| compound | space group | method | result |
|---|---|---|---|
| Ag$_{4}$Au$_{8}$Ga | Pmm2 | r2SCAN | minimum Au–Ga interatomic distance 2.42 angstrom; shortest Au–Au bond length 2.85 angstrom; minimum Ag–Au interatomic distance 2.86 angstrom |
| MnAg$_{2}$Au$_{8}$ | C2/m | r2SCAN | logarithmic volume derivative of the magnetic moment 0.20; bulk modulus 138 GPa |